Within LAK on r2SCAN geometries, an O atom (bonded to 1 In, 2 Ga and 1 Zn; 3.26 Å from the defect) at an O vacancy holding one H (charge +1; as H on metal; the missing O was bonded to 1 In, 1 Ga and 1 Zn; nearest metals Ga at 2.0 Å, In at 2.3 Å, Zn at 2.5 Å, Ga at 2.8 Å and Ga at 3.2 Å) in InGaZnO4 in the amorphous phase (remark: such values missed their lab check; a learned potential made the glass; the sign means little, as η is near 1) is found to have a ¹⁷O quadrupole coupling constant (C_Q) of -1.23 MHz.